| formula | space group | method | result |
|---|---|---|---|
| CrSnTe<sub>3</sub> | P2<sub>1</sub>/m | r²SCAN+rVV10 | average Bader volume per Cr atom 12.6 Å3; average Bader volume per Sn atom 23.4 Å3; average Bader volume per Te atom 36.4 Å3 |
| Sr<sub>3</sub>PdIn<sub>3</sub>Sn<sub>2</sub> | P-62m | r2SCAN meta-GGA | average Bader volume per Sr atom 20.2 Å3; average Bader volume per Pd atom 27.5 Å3; average Bader volume per In atom 28.6 Å3; average Bader volume per Sn atom 39.2 Å3 |
| indium monosulfide (InS) | P6<sub>3</sub>/mmc | r²SCAN+rVV10 | average Bader volume per In atom 22.8 Å3; average Bader volume per S atom 29.7 Å3 |
| K<sub>6</sub>FeBr<sub>8</sub> | I4/mmm | r²SCAN+U+rVV10 | average Bader volume per K atom 21.8 Å3; average Bader volume per Fe atom 12.6 Å3; average Bader volume per Br atom 42.6 Å3 |
| Sr<sub>2</sub>SbO<sub>2</sub>Se<sub>2</sub> | C2/m | r2SCAN meta-GGA | average Bader volume per Sr atom 18.6 Å3; average Bader volume per Sb atom 16.8 Å3; average Bader volume per O atom 15.4 Å3; average Bader volume per Se atom 35.1 Å3 |
| MgIn2GeN4 | I-42m | r2SCAN meta-GGA | average Bader volume per Mg atom 5.5 Å3; average Bader volume per In atom 15.2 Å3; average Bader volume per Ge atom 9.1 Å3; average Bader volume per N atom 15.9 Å3 |
| CsCl-type LiAu | Pm-3m | r2SCAN meta-GGA | average Bader volume per Li atom 3.1 Å3; average Bader volume per Au atom 26.5 Å3 |
| Ca<sub>3</sub>NiSi<sub>3</sub> | C2/m | r2SCAN meta-GGA | average Bader volume per Ca atom 14.3 Å3; average Bader volume per Ni atom 18.5 Å3; average Bader volume per Si atom 28.4 Å3 |